Simulation summary

Calculations on the Σ67 (337)[1-10] symmetric tilt grain boundary in fcc Ag with r2SCAN + Landauer transport (remark: this method missed its lab check; a lower structure may exist; may depend on the cell's size; the boundary changed form in its last relaxation) yield a RA of 0.0861 fΩ m², a mean electron reflection probability of 6.97 % and a Landauer G/A of 0.8094 ×10¹⁵ S/m².

With LAK + Landauer transport, we obtain for the asymmetric 21.8° grain boundary (1 -5 3)/(1 -17 5) (Σ21) in fluorite NiSi2 (remark: the same calculation in r2SCAN missed its lab check on pure metals' clean boundaries) a RA of 3.67 fΩ m², an average reflection probability R for electrons incident from the (1 -5 3) grain of 66.1 %, an average reflection probability R for electrons incident from the (1 -17 5) grain of 64.6 % and a Landauer G/A of 0.1779 ×10¹⁵ S/m².